First-principles data

According to PBEsol ΔSCF on r2SCAN+rVV10 geometries, a Mg atom (bonded to 7 C, and to N of the surface) of intact adsorbed MgCp2 on distorted, bare (100) slab of cubic TaN (adsorbed at an areal density of 0.65/nm²) (remark: its lab check passed, but had no case like this; the thin slab distorts; the surface is metastable, as it has a lower form; partly dissociated, with a bond stretched by over 18%; the slab is probably too thin, so it may be 0.4 eV off; its calibration, in a metal, may not carry over) has a core-level Mg 2p3/2 binding energy (from the Fermi level, calibrated to one measured line) of 51.18 eV.